1. otherwise H-covered Si(001) with a (2×1) reconstruction, reaction InCl3(g) → InCl2* + Cl* (dissociative adsorption) at neighbouring atoms of two dimers in one row (bare Si and bare Si), slab model with a 2.36 nm² lateral cell: r2SCAN+rVV10 length of the new In-Si bond in the product 2.56 Å, length of the new Cl-Si bond in the product 2.13 Å